At the r2SCAN ΔSCF level, B on Si's site next to interstitial C in diamond cubic Si in Fd-3m (charge +1, atom: Si with 1 C at 2.05 Å, 3 Si at 2.35 to 2.40 Å and 1 B at 2.65 Å, 2.0 Å from the defect) (remark: such values missed their lab check; one k-point can split like atoms by about 0.3 eV; the frozen core may make Si's shifts 10 to 20% too large) shows a Si 2p XPS chemical shift relative to the defect-free host of 1.12 eV, an initial-state contribution to the Si 2p core-level shift relative to the perfect crystal of 1.11 eV and a final-state relaxation contribution to the Si 2p BE shift from the perfect-lattice value of 0.01 eV.

According to r2SCAN+rVV10//rev-vdW-DF2, the splitting of cyclo[C(CH₂CH₃)CHCH(O)CHCH] into an ethylcyclopentadienyl ligand and atomic oxygen (all adsorbed) on the (10-11) face of ruthenium (remark: the same calculation in rev-vdW-DF2 missed its lab check) has an activation energy from the adsorbed reactant of 0.65 eV.

At the harmonic transition-state theory on r2SCAN+rVV10//rev-vdW-DF2 level, the surface reaction AlH(N(CH₃)₂)(ads) → Al(N(CH₃)₂)(ads) + H(ads) on Mo(110) (remark: the same calculation in rev-vdW-DF2 missed its lab check on barriers) shows a log10 of the reverse rate constant in s⁻¹ at 300 °C, per site at unit coverages of 10.4.

At the r2SCAN+rVV10 level, rutile-phase TiO₂ containing 1 Al in place of Ti and 1 F in place of O per 8 formula units (lowest-energy configuration found, (110) film epitaxially strained to SnO₂, space group P1, axes of the ideal rutile cell with a ≤ b) (remark: not checked against measurements; undoped rutile TiO2 comes out much too soft; includes local shifts around the defects) shows a mean polar displacement Δ_Ti along a of 0.057 Å, a mean Ti polar displacement ⟨ub⟩ of 0.028 Å and an avg. Ti polar shift ∥ c of 0.074 Å.

According to ωB97M-V//ωB97X-D3(BJ), the gas-phase abstraction Ru(cymene)(chd) + H → Ru(cyclo[CH2CHCHCHCHCH])(cymene) + H2 (chd: 1,3-cyclohexadiene, cymene: p-cymene) (remark: this method missed its lab check on activation energies) has an enthalpy of activation at 298 K (doublet pathway, from separated reactants) of 11.7 kJ mol⁻¹.

At the HSE06 on r2SCAN geometries level, an In atom (bonded to 5 O; 3.49 Å from the defect) at an O vacancy holding one H (charge -1; as H on metal; the missing O was bonded to 3 In; nearest metals In at 2.1 Å, In at 2.1 Å, In at 2.3 Å, In at 3.5 Å and Zn at 3.5 Å) in amorphous In-Zn oxide (In:Zn = 1:5) (remark: such values missed their lab check, which had only other elements; a learned potential made the glass; it may ionize in a larger cell; metals trap two of the electrons, and in HSE06 such forms are almost never as stable as charge +1) shows a ¹¹⁵In NMR quadrupolar coupling parameter C_Q of 325 MHz.

At the transition-state theory on ωB97M-V//r2SCAN+rVV10 level, the reaction Si-H* + Ru(tmm)(CO)3 → Si-Ru(CO)3(tmm·H)* (Ru(tmm)(CO)3 = tricarbonyl(trimethylenemethane)ruthenium) on SiO₂(101) in the α-cristobalite phase functionalized with Si-H groups at 4.9 nm⁻² (supercell area 1.63 nm², p_gas = 10 Pa) (remark: r2SCAN+rVV10 missed its lab check on sticking probabilities; with estimated vibrations) shows a decadic logarithm of the rate coefficient in s⁻¹ for reaction out of the adsorbed state at 250 °C of -12.4.

According to r2SCAN-D4//ωB97X-D3(BJ), the gas-phase protolysis Ga(C2H5)3 + HCOOH → Ga(C2H5)2(HCOO) + C2H6 has a heat of reaction ΔH at 298 K of -172.8 kJ mol⁻¹.

At the LAK level, Li₂Ca in Fd-3m, cubic (DFT-r2SCAN optimised crystal structure) shows a product of bulk resistivity and electron mean free path, ρ₀λ, for constant mean free path of 11.2 ×10⁻¹⁶ Ω m².

According to LAK on r2SCAN geometries, a Zn atom (bonded to 4 O; 3.70 Å from the defect) at an O vacancy holding one H (charge +1; as H on metal; the missing O was bonded to 3 In and 1 Zn; nearest metals Zn at 2.1 Å, In at 2.1 Å, In at 2.6 Å, In at 3.1 Å and In at 3.2 Å) in a-In-Zn-O (cation ratio In:Zn = 1:2) (remark: such values missed their lab check; a learned potential made the glass) has a zinc-67 quadrupolar coupling C_Q of 25.5 MHz.

According to rev-vdW-DF2, atomic O on the Si-terminated TaSi2(10-12) surface (the most weakly bound atom of an adsorbed layer of 4.9 O atoms/nm² (5 per cell), with the others left on the surface, most stable site) has a maximum displacement d_max of any host atom in response to all O in the supercell of 0.89 Å and a substrate distortion energy E_dist per cell from all oxygen atoms combined of 2.54 eV.

According to optB88-vdW//rev-vdW-DF2, HCOOH* dissociation into HCO* and OH* on Rh(111) with 3.0 preadsorbed CH₂CHCH₂ per nm² (periodic surface cell of 1.01 square nanometres) (remark: the same calculation in rev-vdW-DF2 missed its lab check on clean surfaces' barriers; any barrier to entering the layer is left out) has an apparent activation energy relative to the gas-phase reactant of -0.35 eV.

According to r2SCAN+rVV10 + harmonic transition-state theory on rescaled r2SCAN geometries and vibrations, P migration by the interstitial mechanism in W in Im-3m (remark: not checked against measurements; the barrier differs much at the rougher settings that chose the path; most of the impurity would be trapped at vacancies, so a measured diffusivity would be lower) has a log₁₀ D (D in m²/s) at 100 °C of -12.7, a log₁₀ D (D in m²/s) at 400 °C of -10.3, a log₁₀ D (D in m²/s) at 800 °C of -9.2, an activation energy for diffusion from the Arrhenius slope at 400 °C of 0.40 eV and a log10 of the diffusion pre-exponential factor D0 (m²/s) at 400 °C of -7.3.

At the HSE06 on r2SCAN geometries level, an O atom (neighbours Ga at 1.86 Å (which has 4 O), Zn at 2.06 Å (5 O), Zn at 2.07 Å (4 O), Zn at 2.08 Å (4 O); 2.87 Å from the defect) at an O vacancy (charge +1; the missing O was bonded to 3 Zn; nearest metals Zn at 1.9 Å, Zn at 1.9 Å, Zn at 2.5 Å, Zn at 3.0 Å and Zn at 3.0 Å) in a-InGaZnO (In:Ga:Zn = 1:1:4) (remark: a learned potential made the glass; it may ionize in a larger cell; this form is never the stable one in HSE06) shows a s-projected atomic spin population (PAW sphere) of 0.005 electrons and an atomic p spin population (PAW sphere) of 0.030 electrons.

At the LC-ωPBE-D3(BJ)/SMD//B3LYP-D4 with no outer waters and a literature proton hydration energy level, the reaction [Sb(OH)₃] + H₂O ⇌ [Sb(OH)₄]⁻ + H⁺ in aqueous solution (remark: the same calculation in ωB97M-V/SMD missed its lab check; the method's mean absolute error on like measurements is 4.1 log units) shows an acid ionization constant (pK_a) at 25 °C of 18.4.

At the r2SCAN+rVV10 level, Ru/Ta(110), single adatom at a close-packed step (remark: this method missed its lab check on barriers; the slab's magnetism may be an artefact) shows an Ea for hopping along the step foot of 0.545 eV.

According to scalar-relativistic ωB97M-V, a pair of neutral Fe and Cd atoms in vacuum (b = 0 trajectory on the lowest electronic state found, as a function of relative translational energy) (remark: not checked against measurements) has a distance of closest approach at 1 eV of 2.232 Å, a distance of closest approach at 3 eV of 1.963 Å, a distance of closest approach at 10 eV of 1.664 Å, a distance of closest approach at 30 eV of 1.389 Å, a distance of closest approach at 100 eV of 1.086 Å and a distance of closest approach at 300 eV of 0.832 Å.

At the ωB97M-V/C-PCM//B3LYP-D4 with no outer waters level, the ligand-exchange equilibrium [MoO₃F(H₂O)]⁻ + HF ⇌ [MoO₂F₂(OH)]⁻ + H₂O in water (remark: not checked against measurements, and ωB97M-V/SMD's mean absolute error on binding constants is 8.1 log units) shows a log10(Keq) at T = 25 °C of 6.9.

According to RPBE//rev-vdW-DF2, the reaction O2* → 2 O* on Al/Ir-terminated IrAl(110) (remark: not checked against measurements) has a ΔE_rxn (species adsorbed separately) of -4.04 eV.

According to r2SCAN+rVV10, the reaction SiCl2(g) + H* → SiHCl2* (insertion in a surface bond) at a surface Si atom on H-covered Si(001)-(2×1) whose reaction site has one P atom directly underneath (2.36 nm² simulation cell) (remark: its electronic state is in doubt; other bonds change too) has a R(Si-Si) in the transition-state geometry, new bond of 2.31 Å, a TS distance between the Si and H atoms that become bonded of 1.75 Å, a TS bond length of the Si–H bond that is cleaved of 1.76 Å and a minimum possible magnitude of the imaginary frequency at the saddle point of 175 cm^-1.

At the r2SCAN+rVV10//rev-vdW-DF2 level, CH₂N/ε-TaN(10-11) (N-terminated surface) (remark: the same calculation in rev-vdW-DF2 missed its lab check) shows a formation energy w.r.t. CH₄(g) + NH₃(g) + H₂(g) of -0.34 eV.

At the CCSD(T)//ωB97X-D3(BJ) level, gaseous BH2(NCO) (name: (isocyanato)borane) (remark: not checked against measurements) shows a vertical IE of 11.13 eV, an adiabatic ionization potential of 10.78 eV, an EA_ad of 0.24 eV and an anion VDE of 0.32 eV.

At the r2SCAN-D4//ωB97X-D3(BJ) level, the gas-phase dissociative electron attachment e⁻ + SnMe2(SiH3) → SnMe2 + SiH3⁻ (remark: not checked against measurements) shows a minimum energy thermochemically required for the reaction at 0 K of 0.38 eV.

According to r2SCAN, (0001) intrinsic stacking fault of type I2 with an He interstitial in zinc oxide (ZnO) in P6₃mc, hexagonal (net charge 0 e) has a Bader charge on He at the most stable fault site of -0.05 e, a nearest-neighbor distance of He at the most stable fault site of 2.052 Å, a net atomic charge of He from Bader analysis, far from the fault of -0.05 e, a shortest bond length of He in the bulk-like region away from the fault of 2.144 Å and a relaxation volume Ω_rel in the bulk-like region distant from the fault of 3.1 Å3.

According to LAK ΔSCF on r2SCAN geometries, a Ga atom (with a share of the trapped electrons; neighbours O at 1.83, 1.86 and 1.87 Å; nearest metal In at 2.75 Å; 1.43 Å from the defect) at an O vacancy holding one H (charge -1; as H on metal; the missing O was bonded to 1 In, 1 Ga and 1 Zn; nearest metals Ga at 1.4 Å, In at 1.7 Å, Zn at 2.2 Å, Zn at 3.3 Å and In at 3.5 Å) in amorphous InGaZnO4 (remark: not checked against measurements; a learned potential made the glass; metals trap two of the electrons, and in HSE06 such forms are almost never as stable as charge +1; without the cell's charged background, about 0.2 eV higher per unit of positive charge) has a Ga 2p BE shift vs. mean Ga BE of the defect-free film of -0.55 eV.

According to transition-state theory on ωB97M-V//r2SCAN+rVV10, the reaction C4H10O3P* + H2O → BuPO3H2 + OH* at a full inhibitor layer of butylphosphonic acid (bound by BuPO3H2 + OH* → PC4H10O3* + H2O; 3.3 per nm²) on a-HfO₂ with a surface OH coverage of 6.7 per nm² (supercell area 1.19 nm², p_gas = 10 Pa) (remark: r2SCAN+rVV10 missed its lab check on layers' densities and losses; includes a rearrangement of the surface; one patch of a glass that a learned potential made; the loss may only thin the layer; the saddle may be that of another motion) has a lg(r_net / s⁻¹) per site, competing pathways excluded, T = 150 °C of -18.1, a lg(r_net / s⁻¹) per site, competing pathways excluded, T = 250 °C of -12.9, a lg(r_net / s⁻¹) per site, competing pathways excluded, T = 350 °C of -9.3 and a lg(r_net / s⁻¹) per site, competing pathways excluded, T = 450 °C of -6.7.

At the ωB97M-V//ωB97X-D3(BJ) level, the gas-phase dissociation HfF(OH)2⁻ → Hf(OH)2⁻ + F (remark: not checked against measurements) shows a dissociation energy D_0 of 7.14 eV.

According to transition-state theory on HSE06-D3(BJ)//r2SCAN+rVV10, the reaction O-H* + InCp → O-In* + CpH (first ligand exchange) on hydroxylated β-Ga₂O₃(010) surface (5.8 terminal OH nm⁻², 5.8 bridging OH nm⁻²) (1.37 nm² simulation cell) (remark: r2SCAN+rVV10 missed its lab check on barriers) has a log₁₀ of the first-order rate constant for reaction from the adsorbed state, in s⁻¹, at 300 °C of 8.3 and a log₁₀ of the first-order rate constant for reaction from the adsorbed state, in s⁻¹, at 400 °C of 9.0.

At the HSE06 + one-dimensional multiphonon theory level, Si_N in wurtzite gallium nitride (net magnetization 1 μB (q = 0), 0 μB (q = -1)) (remark: other routes probably dominate; such values missed their lab check badly, and real capture can be far faster) shows a direct MPE electron capture cross section at 300 K (initial charge 0) of 3.4e-22 cm², a direct MPE electron capture cross section at 150 K (initial charge 0) of 1.3e-22 cm², a direct MPE electron capture cross section at 450 K (initial charge 0) of 1e-21 cm², a Cn (300 K, direct multiphonon capture, defect charge q = 0 before capture) of 8.8e-15 cm³/s and an apparent activation energy for thermally activated electron capture, from σn(T) near 300 K, capture at charge 0 of 0.06 eV.

At the HSE06-D3(BJ)//r2SCAN+rVV10 level, the reaction O-H* + Ru(dmpd)2 → O-Ru(dmpd)* + Hdmpd (Ru(dmpd)2 = bis(2,4-dimethylpentadienyl)ruthenium) on hydroxylated monoclinic ZrO₂(-111) facet bearing 4.5 bridging OH groups per square nanometer (1.33 nm² periodic slab model) (remark: r2SCAN+rVV10 missed its lab check on barriers) shows an activation energy Ea referenced to the adsorbed state of 1.53 eV and an energy of the transition state with respect to the separated reactants of 0.22 eV.

According to ωB97M-V//ωB97X-D3(BJ), the gas-phase dissociative electron attachment e⁻ + WF2Cl → WFCl + F⁻ (remark: not checked against measurements; a ground state's spin is unsure) has a minimum energy thermochemically required for the reaction at 0 K of 2.03 eV.

At the ωB97X-D3(BJ) level, the reactant complex of the gas-phase oxidative addition CoCp(CO) + NH3 → CoH(NH2)Cp(CO) (2S+1 = 3) shows a length of the N–H bond that is cleaved in the reaction of 1.01 Å, a Mayer bond index of the N-H bond that the reaction cleaves of 0.98, a d(Co–N) for the bond formed by the reaction of 2.20 Å, a MBO of the Co–N bond that forms in the reaction of 0.28, a d(Co–H) for the bond formed by the reaction of 2.67 Å and a MBO of the Co–H bond that forms in the reaction of 0.00.